According to r2SCAN, rhombohedral Ca-Ni-Ga compound CaNi<sub>4</sub>Ga<sub>3</sub> in R-3m, no. 166 has a density of 6.828 g/cm³, a mean distance to the nearest neighbour of 2.434 Å, a lattice constant a of 4.027 Å, a lattice constant c of 25.14 Å and a mean distance from the Ca site to its 14 nearest neighbours of 3.168 Å. According to r2SCAN, orthorhombic Rh-Ir-Ni-Al compound RhIrNi<sub>2</sub>Al<sub>4</sub> in Pmm2, no. 25 has a density of 8.559 g/cm³, a mean distance to the nearest neighbour of 2.500 Å, a lattice constant a of 2.911 Å, a lattice constant b of 4.169 Å, a lattice constant c of 8.319 Å and a mean distance from the Rh site to its 14 nearest neighbours of 2.725 Å. At the r2SCAN level, trigonal FrKNaAuTe<sub>2</sub> in P3m1, no. 156 shows a density of 5.592 g/cm³, a mean distance to the nearest neighbour of 3.172 Å, a lattice constant a of 4.945 Å, a lattice constant c of 10.34 Å and a mean distance from the Na site to its 3 nearest neighbours of 2.863 Å. At the HSE06+D3 level, monoclinic GeH<sub>3</sub>F in P2<sub>1</sub>/c, no. 14 shows a density of 2.295 g/cm³, a mean distance to the nearest neighbour of 1.575 Å, a lattice constant a of 4.514 Å, a lattice constant b of 7.751 Å, a lattice constant c of 9.012 Å and a β of the conventional cell of 119.7 °. According to r2SCAN+D3(BJ), orthorhombic zirconium niobium platinum sulfide (Zr<sub>2</sub>NbPtS<sub>8</sub>) in Imm2, no. 44 has a density of 4.812 g/cm³, a mean distance to the nearest neighbour of 2.482 Å, a lattice constant a of 3.519 Å, a lattice constant b of 23.18 Å, a lattice constant c of 6.151 Å and a mean distance from the Pt site to its 6 nearest neighbours of 2.515 Å. According to PBEsol, rhombohedral potassium scandium indium bromide (KScIn<sub>2</sub>Br<sub>6</sub>) in R3, no. 146 (under an applied pressure of 3 GPa) has a density of 4.562 g/cm³, a mean distance to the nearest neighbour of 2.746 Å, a shortest distance from Sc to its first shell of neighbours of 2.582 Å, a longest distance from Sc to its first shell of neighbours of 2.582 Å and a change in volume of -16.44 %. At the r2SCAN level, orthorhombic Cr-Fe-Co compound Cr<sub>3</sub>FeCo<sub>4</sub> in Pmm2, no. 25 shows a density of 8.999 g/cm³ and a mean distance to the nearest neighbour of 2.410 Å. At the r2SCAN+rVV10 level, monoclinic SnHfSSe<sub>3</sub> in Pm, no. 6 shows a density of 6.178 g/cm³, a mean distance to the nearest neighbour of 2.615 Å, a lattice constant a of 6.162 Å, a lattice constant b of 3.737 Å, a lattice constant c of 6.614 Å and a β of the conventional cell of 91.99 °. At the r2SCAN level, tetragonal TaBAsO in P4/nmm, no. 129 shows a density of 8.819 g/cm³, a mean distance to the nearest neighbour of 2.315 Å, a lattice constant a of 3.285 Å, a lattice constant c of 9.863 Å and a mean distance from the Ta site to its 4 nearest neighbours of 2.116 Å. At the PBEsol level, FeCo2Pd5 in Cmmm shows a density of 10.97 g/cm³, a mean distance to the nearest neighbour of 2.621 Å, a lattice constant a of 7.530 Å, a lattice constant b of 7.587 Å, a lattice constant c of 3.738 Å and a mean distance from the Pd site to its 12 nearest neighbours of 2.668 Å. At the HSE06 level, ScB4As5 in I-4 shows a density of 4.806 g/cm³, a mean distance to the nearest neighbour of 2.143 Å, a lattice constant a of 7.848 Å, a lattice constant c of 5.192 Å and a mean distance from the As site to its first shell of neighbours of 2.114 Å. At the PBEsol level, monoclinic In<sub>2</sub>NbSbO<sub>8</sub> in P2, no. 3 shows a density of 6.570 g/cm³, a mean distance to the nearest neighbour of 1.974 Å, a lattice constant a of 4.846 Å, a lattice constant b of 5.773 Å, a lattice constant c of 5.173 Å and a β of the conventional cell of 91.66 °. At the r2SCAN level, cubic Au-Sn-Pb compound Au<sub>2</sub>Sn<sub>3</sub>Pb in Pn-3m, no. 224 shows a density of 10.18 g/cm³, a mean distance to the nearest neighbour of 2.938 Å, a lattice constant a of 6.784 Å and a mean distance from the Au site to its 8 nearest neighbours of 2.938 Å. At the PBEsol level, tetragonal Fe-Ni-Ga-Sn compound Fe<sub>4</sub>Ni<sub>2</sub>GaSn in P-4m2, no. 115 shows a density of 9.006 g/cm³, a mean distance to the nearest neighbour of 2.484 Å, a lattice constant a of 4.043 Å, a lattice constant c of 5.968 Å and a mean distance from the Sn site to its 14 nearest neighbours of 2.710 Å. At the r2SCAN level, full-Heusler FeCo<sub>2</sub>Ga (biaxially strained by +0.8% in the (001) plane) shows a density of 8.813 g/cm³, a mean distance to the nearest neighbour of 2.461 Å, a shortest distance from Fe to its first shell of neighbours of 2.461 Å, a longest distance from Fe to its first shell of neighbours of 2.461 Å and a strain normal to the (001) plane of -0.866 %. At the r2SCAN level, monoclinic nickel vanadium germanide (NiV<sub>2</sub>Ge<sub>2</sub>) in C2/m, no. 12 shows a density of 7.475 g/cm³, a mean distance to the nearest neighbour of 2.393 Å, a lattice constant a of 9.009 Å, a lattice constant b of 3.881 Å, a lattice constant c of 8.523 Å and a β of the conventional cell of 114.2 °. According to HSE06+D3, triclinic C<sub>6</sub>H<sub>6</sub>In<sub>2</sub>I<sub>2</sub>Se<sub>4</sub> in P-1, no. 2 (under an applied pressure of 1 GPa) has a density of 3.930 g/cm³, a mean distance to the nearest neighbour of 1.511 Å and a mean distance from the I site to its first shell of neighbours of 2.094 Å. At the r2SCAN level, monoclinic Hg<sub>6</sub>S<sub>2</sub>SeTe<sub>3</sub> in C2/m, no. 12 shows a density of 9.510 g/cm³, a mean distance to the nearest neighbour of 2.864 Å, a lattice constant a of 7.108 Å, a lattice constant b of 12.33 Å, a lattice constant c of 7.279 Å and a β of the conventional cell of 108.8 °. According to HSE06, rhombohedral lithium silver aluminum oxide (Li<sub>3</sub>AgAl<sub>4</sub>O<sub>8</sub>) in R-3m, no. 166 has a density of 3.758 g/cm³, a mean distance to the nearest neighbour of 1.854 Å, a lattice constant a of 5.735 Å, a lattice constant c of 16.96 Å and a mean distance from the Li site to its 2 nearest neighbours of 1.823 Å. At the r2SCAN level, trigonal tungsten vanadium carbide (WV<sub>4</sub>C<sub>5</sub>) in P3m1, no. 156 shows a density of 7.055 g/cm³, a mean distance to the nearest neighbour of 1.986 Å, a lattice constant a of 3.460 Å, a lattice constant c of 10.16 Å and a mean distance from the V site to its 4 nearest neighbours of 2.007 Å. According to PBEsol, tetragonal Mn-Ru-Pt-Ni compound Mn<sub>2</sub>Ru<sub>3</sub>Pt<sub>2</sub>Ni<sub>3</sub> in P4/mmm, no. 123 has a density of 12.94 g/cm³, a mean distance to the nearest neighbour of 2.550 Å, a lattice constant a of 2.627 Å, a lattice constant c of 18.21 Å and a mean distance from the Ru site to its 12 nearest neighbours of 2.617 Å. At the r2SCAN level, tetragonal Mg-Hf-Mn compound Mg<sub>2</sub>Hf<sub>2</sub>Mn in I4/mmm, no. 139 shows a density of 7.773 g/cm³, a mean distance to the nearest neighbour of 2.850 Å, a lattice constant a of 3.109 Å, a lattice constant c of 20.35 Å and a mean distance from the Mn site to its 12 nearest neighbours of 2.821 Å. According to r2SCAN, tetragonal gold aluminum oxide (AuAlO<sub>2</sub>) in I-42d, no. 122 has a density of 8.250 g/cm³, a mean distance to the nearest neighbour of 1.926 Å, a lattice constant a of 4.979 Å, a lattice constant c of 8.312 Å and a mean distance from the Au site to its 4 nearest neighbours of 2.430 Å. According to HSE06, tetragonal Na<sub>2</sub>TlSbO<sub>4</sub> in I-42m, no. 121 has a density of 5.234 g/cm³, a mean distance to the nearest neighbour of 2.115 Å, a lattice constant a of 5.869 Å, a lattice constant c of 8.035 Å and a mean distance from the Sb site to its 4 nearest neighbours of 1.888 Å.